When the (101) surface of SrAg2Sn2 (space group I4/mmm) is calculated with r2SCAN+rVV10, the surface energy γ is 0.9 J/m2. When the intermetallic Sr2Ir (111) surface (space group Fm-3m) is calculated with r²SCAN, the surface energy γ is 0.5 J/m2. When the (101) surface plane of copper mercury oxide (Cu2HgO4) (space group I41/a) is calculated with r²SCAN (remark: may be polar), the surface energy γ is 1.3 J/m2. We ran r²SCAN on the (100) surface plane of iron platinum nitride (Fe7PtN2) (space group P4/mmm) and found that its surface energy γ is 1.8 J/m2. We ran r²SCAN on the Ba3O6Se (21-31) surface (space group R-3) and found that its surface energy γ is 0.7 J/m2. When the (10-14) surface of HfZrCN (space group R3m) is calculated with r²SCAN, the surface energy γ is 1.7 J/m2. We ran r2SCAN+rVV10 on the (111) surface of K2AlF5 (space group P4/mmm) and found that its surface energy γ is 0.5 J/m2. When the (211) surface plane of lead cadmium oxide (PbCd6O8) (space group Fm-3m) is calculated with r²SCAN, the surface energy γ is 1.2 J/m2. When the intermetallic Er5Pt2Tl4 (110) surface (space group Pbam) is calculated with r²SCAN, the surface energy γ is 1.1 J/m2. When the (011) surface plane of barium zinc oxide (BaZn2O3) (space group Immm) is calculated with PBEsol, the surface energy γ is 0.7 J/m2. When the (311) surface of ZnCo2S4 (space group Fd-3m) (no spin) is calculated with r²SCAN (remark: may be polar), the surface energy γ is 1.1 J/m2. We ran r2SCAN+rVV10 on the (111) surface plane of indium selenide (In3Se4) (space group Fd-3m) (another cut) and found that its surface energy γ is 0.2 J/m2.